Si₇C (space group #215), neutral antisite Si on the C sublattice (Si_{C}), Si-rich environment, 32 atoms per supercell by PET-OMat-S (machine-learned potential) => formation enthalpy 0.01 eV
Ba₂ZrTiO₆ (space group #225), neutral antisite Ti on the Zr sublattice (Ti_{Zr}), 40-atom simulation cell, with respect to the elemental phases by MACE-MPA-0 (machine-learned potential) => formation enthalpy 0.69 eV
SnGeSi₆ (space group #111), neutral antisite Si on the Ge sublattice (Si_{Ge}), 32-atom simulation cell, with respect to the elemental phases by LAK (remark: doubtful: it includes the strain energy of another functional's geometry) => formation enthalpy -0.10 eV
InGaO₃ (space group #194), neutral antisite In on the Ga sublattice (In_{Ga}), 30-atom simulation cell, with respect to the elemental phases by LDA (remark: doubtful: it includes the strain energy of another functional's geometry) => formation enthalpy 0.75 eV
NbSeTe (space group #8), neutral antisite Se on the Te sublattice (Se_{Te}) (site 1 of 3), 27-atom simulation cell, with respect to the elemental phases by PBE+D3(BJ) => formation enthalpy -0.66 eV
WMoS₃Se (space group #8), neutral Mo vacancy (V_{Mo}), 36-atom simulation cell, with respect to the elemental phases by PBE (remark: doubtful: it includes the strain energy of another functional's geometry) => formation enthalpy 6.18 eV
B19 TiPt (space group Pmma), neutral Pt vacancy, 32-atom cell, Ti-rich by SevenNet-l3i5 (machine-learned potential) => formation enthalpy 0.81 eV
SiGe3N4O2 (space group P1), neutral O vacancy (next to 2 Ge), 30-atom cell, from the pure elements by PBE (remark: doubtful: it includes the strain energy of another functional's geometry) => formation enthalpy 3.05 eV
chalcopyrite beryllium silicon nitride, neutral antisite Be on the Si sublattice (Be_{Si}), 32-atom simulation cell, with respect to the elemental phases by r²SCAN => formation enthalpy 5.32 eV
Al₃GaO₆ (space group #146), neutral Al vacancy (V_{Al}) (site 3 of 3), 40-atom simulation cell, with respect to the elemental phases by r²SCAN (remark: doubtful: it includes the strain energy of another functional's geometry) => formation enthalpy 13.01 eV
HfTi7Si8 (space group Pm), neutral Si vacancy (site 8 of 8), 32-atom cell, from the pure elements by PBE => formation enthalpy 2.55 eV
Y₂TaNbO₈ (space group #3), neutral O vacancy (V_{O}) (site 3 of 4), 24-atom simulation cell, with respect to the elemental phases by r²SCAN (remark: doubtful: it includes the strain energy of another functional's geometry) => formation enthalpy 6.89 eV
B₂AsSb (space group #160), neutral interstitial B (Bᵢ), 28-atom simulation cell, with respect to the elemental phases by PBE+D3(BJ) (remark: doubtful: it includes the strain energy of another functional's geometry) => formation enthalpy 3.23 eV
ReSTe (space group #119), neutral antisite Te on the Re sublattice (Te_{Re}), 24-atom simulation cell, with respect to the elemental phases by PBEsol => formation enthalpy 3.79 eV
TaNbC (space group #156), neutral antisite Ta on the Nb sublattice (Ta_{Nb}), 27-atom simulation cell, with respect to the elemental phases by PBEsol => formation enthalpy -0.14 eV
GeSi₅N₈ (space group #82), neutral Si vacancy (V_{Si}) (site 1 of 2), 28-atom simulation cell, with respect to the elemental phases by r²SCAN (remark: doubtful: it includes the strain energy of another functional's geometry) => formation enthalpy 10.45 eV